Computed values

When monoclinic SnGeS2Se2 in #11 is calculated with HSE06 hybrid DFT (remark: doubtful: it includes the strain energy of another functional's geometry), the enthalpy of formation is -0.25 eV/atom. We ran DFT (PBEsol) on the (110) surface plane of tetragonal Cr-Mn-Al compound CrMn2Al in #123 (6.0 Å thin film) (remark: doubtful) and found that its density of states within about 0.2 eV of the Fermi energy is 0.857 states/eV per atom, its spin polarisation near the Fermi level is -51.93 % and its maximum local spin moment is 2.236 μ_B. When neutral B_Ga in tetragonal yttrium ruthenium gallium boride YRu2Ga2B in #123 (24-atom supercell, referenced to the pure elements) is calculated with WC (remark: doubtful: it includes the strain energy of another functional's geometry), the formation energy E_f is 1.21 eV. We ran DFT (PBEsol) on BaCaCdAsBi in Cmc21 and found that its volume per atom is 30.6 Å^3/atom.